orthorhombic B₂O₃ [Pbcn], temperature: 300, grain: 1000 | HSE | κL along c at 300 K (HSE06, phonon BTE) 93.80 W m-1 K-1; vs observed: B2O3 (amorphous): thermal conductivity = 0.58 W/(m K) (300 K)
monoclinic NaCuO₂ [C2/m], temperature: 300 | HSE | κL along c at 300 K (HSE06, phonon BTE) 5.04 W m-1 K-1